Computed values

Crystal & Case & Theory & Remark & Mean effective coordination number of Ge & Mean bond length of Ge [Å] & Mean Bader charge of Ge [e] & Mean change in the bond vectors far from the dopants [Å] \\
\hline
a free-standing (001) film of 6 cation layers cut from monoclinic (P21/c) Hf0.5Zr0.5O2 & Hf and Zr in alternate planes, 2×1 cell, bare, doped with 1 Ge for Hf per 53 Å² cell, dopants in the middle layers & r²SCAN+rVV10 & not checked against measurements & 5.0 & 1.882 & 2.48 & 0.05 \\